DFT results

titanium cluster containing 4 atoms on alpha-cristobalite SiO2(101), single silanol density 4.9 per nm², unreacted with the surface; HSE06+D3(BJ)//r2SCAN+rVV10 (remark: the same calculation in r2SCAN+rVV10 missed its lab check; may include a change of the surface itself; rests on an intact structure that is metastable against reacting with the surface; the flat form isn't level); energy of the heaped or upright form less the flat-lying form: -0.23 eV
amorphous multicomponent oxide with In, Ga and Zn cations in a mole ratio of 5:1:3, O atom (bonded to 4 In; 3.91 Å from the defect) at an O vacancy holding two H (charge 0; as two H on metals; the missing O was bonded to 3 In and 1 Ga; nearest metals Ga at 1.9 Å, In at 2.3 Å, In at 2.3 Å, In at 2.4 Å and In at 3.5 Å); HSE06 on r2SCAN geometries (remark: such values missed their lab check; a learned potential made the glass); ¹⁷O NMR quadrupolar coupling parameter C_Q: 2.57 MHz
magnesium silver antimonide (space group F-43m, cubic), r2SCAN structure; LAK (remark: without dispersion, so weakly bound layers or chains may lie too far apart); average carrier speed at the Fermi level: 7.05 ×10⁵ m/s
bare C54-TiSi2(001), surface Ti atom (bonded to H and 8 Si, and to C of the adsorbate; level with the adsorbate-free surface's top heavy atom; one of 2 alike) beside intact adsorbed GaEt3, coverage 0.64 per nm²; RPBE ΔSCF on r2SCAN+rVV10 geometries (remark: its lab check passed, but had no case like this; the thin slab distorts; the surface is metastable, as it has a lower form; its calibration, in a metal, may not carry over; at best metastable, as a reacted form is lower); Ti 2p3/2 core-electron binding energy (CEBE) from EF on a scale anchored to one measured line: 453.83 eV
slab model of the cubic ZrO2 (111) surface (Fm-3m, free-standing, 4 cation layers), bare, held to its symmetry; HSE06 on r2SCAN+rVV10 geometries (remark: this method missed its lab check; keeps its phase only while its symmetry is held; the k-mesh can miss a band edge); bulk-referenced ionization potential (average of the two surfaces): 7.82 eV
amorphous multicomponent oxide with In, Ga and Zn cations in a mole ratio of 3:1:1, In atom (neighbours O at 2.03, 2.15, 2.16, 2.16, 2.38 and 2.55 Å; nearest metal Zn at 3.00 Å; 2.77 Å from the defect) at interstitial H (charge +1; as a hydroxyl; nearest metals In at 2.6 Å, In at 2.6 Å, In at 2.8 Å, In at 2.9 Å and In at 3.1 Å); r²SCAN (remark: not checked against measurements; a learned potential made the glass; without the cell's charged background, about 0.2 eV higher per unit of positive charge; with the core hole its sign may differ); In 1s binding energy shift in the initial-state approximation, relative to the In mean in the pristine film: 0.11 eV; In 1s binding energy shift without final-state effects, relative to the same atom in the absence of the defect: 0.32 eV
gas-phase dissociative electron attachment e⁻ + NiCp(allyl) → Ni(allyl) + Cp⁻; ωB97M-V//ωB97X-D3(BJ) (remark: not checked against measurements); reaction threshold energy from thermochemistry at 0 K: 1.96 eV
breakdown of Co(CH3)Cl already adsorbed on cobalt (0001) into CoCl* and CH3*; rev-vdW-DF2 (remark: this method puts whole depositions too far uphill); surface reaction energy ΔE, each adsorbate in its own cell: -0.01 eV